First-principles data

| Formula | Symmetry | System | Method | Result |
|---|---|---|---|---|
| Ga2InZr | I-4m2 | - | r2SCAN | ρ_calc 7.586 g/cm^3; average nearest-neighbor distance ⟨dNN⟩ 2.819 angstrom; lattice parameter a 3.987 angstrom; lattice constant c 9.517 angstrom; average Ga-site bond length (12 nearest neighbors) 3.009 angstrom |
| GaInAg2O4 | R-3m | superlattice with a 1 + 1 repeat | r2SCAN | ρ_calc 7.230 g/cm^3; average nearest-neighbor distance ⟨dNN⟩ 2.078 angstrom; lattice parameter a 3.128 angstrom; lattice constant c 37.74 angstrom; average bond length from Ga to its 6 closest atoms 2.043 angstrom; average bond length from In to its 6 closest atoms 2.142 angstrom |
| YLaMg4 | F-43m | under biaxial strain of -4.5% in the (110) plane | r2SCAN | ρ_calc 3.514 g/cm^3; average nearest-neighbor distance ⟨dNN⟩ 3.115 angstrom; minimum first-shell distance around Mg 2.921 angstrom; d_max from Mg to its first coordination shell 3.169 angstrom; strain perpendicular to the (110) plane 3.361 % |
| BaGeF | R-3m | - | r2SCAN | ρ_calc 5.285 g/cm^3; average nearest-neighbor distance ⟨dNN⟩ 2.658 angstrom; lattice parameter a 4.280 angstrom; lattice constant c 27.20 angstrom; average first-shell bond length around the Ge site 2.650 angstrom |